Computed values

Ca3Bi2 (tricalcium dibismuthide) (space group P-3m1, No. 164) was studied in SevenNet-0 (machine-learned potential) (remark: without LO-TO splitting), where its highest optical phonon frequency at Γ equals 139 1/cm. RbTlSe (space group R3m, No. 160) (on the lattice of RbTlS) was studied in PBEsol, where its lowest q = 0 optical phonon frequency ν_opt (minus sign if imaginary) equals 71.87 1/cm, its average electronic part of the relative permittivity equals 6.470 and its mean long-wavelength refractive index equals 2.544. ScRh2PtB (space group P4/mmm, No. 123) was studied in LDA, where its mean atomic volume equals 13.6 A^3/atom. Cu2In4SbPSe4 (space group C222, No. 21) was studied in r²SCAN, where its lowest q = 0 optical phonon frequency ν_opt (minus sign if imaginary) equals 44.23 1/cm. Within SevenNet-l3i5 (machine-learned potential), CdGaSbSe (space group R3m, No. 160) is found to have a bulk modulus K of 38 GPa. white tin (elemental tin) (+1.5% uniaxial strain along [110]) was studied in r²SCAN, where its mean ε_trans equals -0.471 %. Within rVV10, ScSb3SeTe5 (space group R3m, No. 160) is found to have a ΔEf of -0.42 eV atom⁻¹. Within LDA, Sc6Pd3LiAg2 (space group Immm, No. 71) is found to have a N(E) within ~0.4 eV of EF of 0.872 states/eV per atom. Within r2SCAN+D3(BJ)-ATM, BaCdPt2Ga (space group I-4m2, No. 119) is found to have a ΔEf of -0.69 eV atom⁻¹. In5As3S2O (space group Pmm2) was studied in SOGGA, where its ΔEf equals -0.39 eV atom⁻¹. Z-phase TaCrN (+1% biaxial strain in the (100) plane) was studied in HSE06, where its mean atomic volume equals 11.0 A^3/atom. GaAs (space group I4mm) was studied in HSE06, where its lowest q = 0 optical phonon frequency ν_opt (minus sign if imaginary) equals 152.2 1/cm. Pd2Cl5F3 (space group Cm) was studied in PBEsol, where its ΔEf equals -0.66 eV atom⁻¹. Within PBEsol, AuBi3O6 (space group P2/m, No. 10) is found to have a ΔEf of -1.01 eV atom⁻¹. Within r2SCAN-L, ordered TaZr0.5Ti0.5Si (space group C2/m, No. 12) is found to have a N(E) within ~0.4 eV of EF of 0.621 states/eV per atom. Within WC, BaCuP (space group P63/mmc, No. 194) is found to have a ΔEf of -0.81 eV atom⁻¹.